Task: estimate the r²SCAN+rVV10 result for (cyclopentadienyl)tris(dimethylamido)hafnium adsorbed on a full inhibitor layer of butylamine (bound by BuNH2 → C4H10N* + ½ H2; 2.5 per nm²) on clean Ru(0001) (surface cell area 1.57 nm²) (remark: not checked against measurements).
Answer: adsorption energy for molecular (undissociated) adsorption, negative if favourable -0.88 eV

Task: estimate the optB88-vdW//r²SCAN+rVV10 result for tetrakis(dimethylamido)hafnium adsorbed on amorphous TiO2 with 4.1 OH per nm² (1.46 nm² cell) (remark: not checked against measurements; one patch of a glass that a learned potential made).
Answer: adsorption energy for molecular (undissociated) adsorption, negative if favourable -2.36 eV

Q: What does r²SCAN+rVV10 give for MoO2Br2 adsorbed on amorphous SiO<sub>2</sub> surface with an OH density of 4.1 nm⁻² (surface cell area 1.45 nm²) (remark: not checked against measurements; one patch of a glass that a learned potential made; the slab has a lower form)?
A: The adsorption energy for molecular (undissociated) adsorption, negative if favourable is -0.89 eV.

Q: What does rev-vdW-DF2//r²SCAN+rVV10 give for (1-ethyl-1,4-cyclohexadiene)(ethylbenzene)ruthenium adsorbed on a full inhibitor layer of butanal (bound by butanal → C4H8O*; 0.9 per nm²) on amorphous Si3N4 with 4.3 NH2 and 4.3 NH per nm² (1.16 nm² cell) (remark: not checked against measurements; one patch of a glass that a learned potential made; the slab has a lower form)?
A: The adsorption energy for molecular (undissociated) adsorption, negative if favourable is -0.94 eV.

Task: estimate the optB88-vdW//r²SCAN+rVV10 result for MoOCl4 adsorbed on (0001)-oriented 4H-SiC whose topmost Si atoms each carry one chemisorbed H (surface cell area 0.98 nm²) (remark: not checked against measurements; an electron probably moves on adsorption; on the hexagonally stacked one of this polytype's two terraces).
Answer: adsorption energy for molecular (undissociated) adsorption, negative if favourable -0.54 eV

Q: What does rev-vdW-DF2//r²SCAN+rVV10 give for PH3 adsorbed on H/Si<sub>0.5</sub>Ge<sub>0.5</sub>(100)-(2×1) (two H per dimer, one on each atom) (surface cell area 1.22 nm²) (remark: not checked against measurements; one random arrangement of the alloy)?
A: The adsorption energy for molecular (undissociated) adsorption, negative if favourable is -0.22 eV.

Task: estimate the optB88-vdW//r²SCAN+rVV10 result for MoO2Cl2 adsorbed on a full inhibitor layer of acetic acid (bound by AcOH → C2H3O2* + ½ H2; 7.4 per nm²) on clean W(110) (surface cell area 1.48 nm²) (remark: not checked against measurements; the adsorbed precursor is ionized, so this holds only at about one per cell).
Answer: adsorption energy for molecular (undissociated) adsorption, negative if favourable -0.87 eV

Q: What does ωB97M-V//r²SCAN+rVV10 give for trimethylgallium adsorbed on a full inhibitor layer of (dimethylamino)trimethylsilane (bound by SiMe3(NMe2) + H* → SiC3H9* + C2H7N; 2.7 per nm²), less one molecule per cell, on amorphous Al<sub>2</sub>O<sub>3</sub> surface with an OH density of 7.2 nm⁻² (surface cell area 1.11 nm²) (remark: not checked against measurements; one patch of a glass that a learned potential made; the slab has a lower form)?
A: The adsorption energy for molecular (undissociated) adsorption, negative if favourable is -1.31 eV.